DFT results

monoclinic NaAlTi₃O₈ in Cm; HSE06; calculated electronic band gap 4.27 eV
KV2O4(IO3)3 in Ima2; HSE06; calculated electronic band gap 2.80 eV
C14H12ClNO in Pc; HSE06; calculated electronic band gap 3.34 eV
elpasolite Cs₂LiLuCl₆; GW (G₀W₀@r2SCAN); calculated electronic band gap 8.53 eV